crystal  space group  theory  gap slope with pressure [meV/GPa]  computed gap slope with log volume [eV]  computed least direct gap slope with log volume [eV]  hydrostatic bulk modulus [GPa]
BiSe2  C2/m  r2SCAN+rVV10  -59.6  1.63  1.10  27.3